Calculated properties

Q: What does DFT (r2SCAN) give for GaBSi4As2 [I-4] (lattice parameters set to GaBSi4P2 values)?
A: The mean nearest-neighbour (NN) spacing is 2.125 angstrom and the ⟨d_NN⟩ (As site, 4-fold coordination) is 2.366 angstrom.

Task: estimate the DFT (r2SCAN) result for InGaN2 [R3m] (+3.6% shear strain between [11-20] and [1-100]).
Answer: mean nearest-neighbour (NN) spacing 1.991 angstrom, minimum first-shell distance around Ga 1.923 angstrom and distance from gallium to the furthest atom in its first coordination sphere 2.051 angstrom

Task: estimate the hybrid DFT (HSE06) result for Pb4CdTe5 [C2/m] (lattice parameters set to Pb4ZnTe5 values).
Answer: mean nearest-neighbour (NN) spacing 3.101 angstrom and ⟨d_NN⟩ (Cd site, 6-fold coordination) 3.078 angstrom

Q: What does DFT (r2SCAN) give for Hg2Mg3S4Se [R3m] ([11-20]–[0001] shear strain: +1.5%)?
A: The mean nearest-neighbour (NN) spacing is 2.487 angstrom, the minimum first-shell distance around Mg is 2.441 angstrom and the distance from magnesium to the furthest atom in its first coordination sphere is 2.540 angstrom.

Q: What does DFT (PBEsol) give for Co2PtPd [Pmmm] (on the lattice of Co2PtCu)?
A: The mean nearest-neighbour (NN) spacing is 2.530 angstrom and the ⟨d_NN⟩ (Pd site, 12-fold coordination) is 2.567 angstrom.

Q: What does DFT (r2SCAN) give for La3Pt2Ge2 [Immm] (lattice parameters set to La3Ni2Ge2 values)?
A: The mean nearest-neighbour (NN) spacing is 2.735 angstrom and the ⟨d_NN⟩ (Pt site, 3-fold coordination) is 2.522 angstrom.

Task: estimate the DFT (PBEsol) result for Ti3Sn [P63/mmc] (lattice parameters set to Hf3Sn values).
Answer: mean nearest-neighbour (NN) spacing 3.032 angstrom and ⟨d_NN⟩ (Ti site, 12-fold coordination) 3.089 angstrom

Task: estimate the DFT (r2SCAN) result for ScPd2Ga4 [R-3m] (+2% uniaxial strain along [11-20], other dimensions held).
Answer: mean nearest-neighbour (NN) spacing 2.595 angstrom, minimum first-shell distance around Ga 2.555 angstrom and distance from gallium to the furthest atom in its first coordination sphere 3.014 angstrom